Ba$_{4}$SbS$_{2}$ [No. 63] | r2SCAN+rVV10 | bulk modulus 33 GPa
SnCrLaO$_{6}$ [No. 163] | r2SCAN+U | sizes of spin moments (with spin-orbit coupling, Cr) 1.04 μB | net spin moment (with spin-orbit coupling) 1.00 μB per formula unit
MnCu3Au4 [Pmma] | r2SCAN | volume 15.0 Å³ per atom
Au$_{6}$RhMg$_{5}$ [No. 71] | r2SCAN | nearest neighbours (Mg–Au) 2.73 Å | nearest neighbours (Rh–Au) 2.84 Å
TiNiMg$_{30}$O$_{32}$ [No. 123] | r2SCAN+U | quadrupole coupling size (Ti) 4.34 MHz | highest NQR line (Ti) 0.930 MHz
Nb4GaC2 [R-3m] | r2SCAN | nearest neighbours (Nb–C) 2.18 Å | nearest neighbours (Nb–Ga) 2.84 Å
InAgY [No. 187] | r2SCAN | resistivity times mean free path along worst axis 20.3 ×10⁻¹⁶ Ω m²
RhPd$_{3}$Se$_{8}$ [No. 166] | r2SCAN+rVV10 | interband ε2 (3 eV) 14 | interband ε2 (5 eV) 4.2
GeSb3Te6 [P21/m], 121Sb Mössbauer spectrum | r2SCAN+rVV10 | mean isomer shift against InSb -5.29 mm/s
PtNi$_{2}$Ti$_{2}$ [No. 127] | r2SCAN | permittivity at 633 nm (ε1) 9.6 | permittivity at 633 nm (ε2) 19
Sn$_{15}$Sr$_{2}$Ba$_{2}$ [No. 166] | r2SCAN | permittivity at 633 nm (ε1) -10 | permittivity at 633 nm (ε2) 29
CuPdMg$_{2}$ [No. 123] | r2SCAN | permittivity at 633 nm (ε1) -12 | permittivity at 633 nm (ε2) 7.3
AuV$_{4}$C$_{2}$As [No. 187] | r2SCAN | electrons per atom (filled shells, V 3d) 3.9 | band centre from the Fermi level (filled shells, V 3d) -2.77 eV | electrons per atom (filled shells, Au 5d) 9.6 | band centre from the Fermi level (filled shells, Au 5d) -4.75 eV | electrons per atom (filled shells, C 2p) 3.3 | band centre from the Fermi level (filled shells, C 2p) -4.61 eV
SnPt$_{3}$La$_{2}$ [No. 194] | r2SCAN | states at Fermi level with spin-orbit coupling 0.77 per eV per atom
Bi2Sn2Se5 [P-3m1] | HSE06 | computed least direct gap 0.59 eV | computed band gap with spin-orbit coupling 0.13 eV | computed least direct gap with spin-orbit coupling 0.23 eV
SnCrF$_{4}$ [No. 109] | r2SCAN+U | mean Bader charge (Cr) 1.63 e | mean Bader charge (Sn) 1.66 e | mean Bader charge (F) -0.82 e
RhFe$_{3}$Zr$_{2}$ [No. 194] | r2SCAN | formation energy -0.32 eV per atom
Al$_{4}$Ga$_{3}$CuSr$_{2}$ [No. 115] | r2SCAN | nearest neighbours (Cu–Al) 2.55 Å | nearest neighbours (Ga–Al) 2.55 Å | nearest neighbours (Sr–Ga) 3.31 Å
SnIn$_{6}$La [No. 65] | r2SCAN | resistivity times mean free path along worst axis 13.8 ×10⁻¹⁶ Ω m²
Au$_{3}$Ag$_{12}$Cu [No. 123] | r2SCAN | states at Fermi level with spin-orbit coupling 0.26 per eV per atom
SrCuMgP$_{2}$O$_{8}$ [No. 2] | r2SCAN+U | mean spins with what they induce (Cu) 1 μB
Al$_{4}$Tc [No. 8] | r2SCAN | elastic constant (C11) 274 GPa | elastic constant (C12) 92.7 GPa | elastic constant (C13) 55.7 GPa | elastic constant (C22) 232 GPa | elastic constant (C23) 78.0 GPa | elastic constant (C33) 263 GPa
LaAg [Cmcm] | r2SCAN | absorption of a small sphere in water (400 to 700 nm) 28 μm²/μm³ | absorption of a small sphere in water (700 to 1350 nm) 5.5 μm²/μm³
Cs5AgO2Se [P4/mmm] | r2SCAN+rVV10 | bulk over shear modulus 2.71 | longitudinal sound speed 2.76 km/s | transverse sound speed 1.37 km/s | mean sound speed 1.54 km/s | Debye temperature 138 K | minimum lattice thermal conductivity 0.28 W/(m K)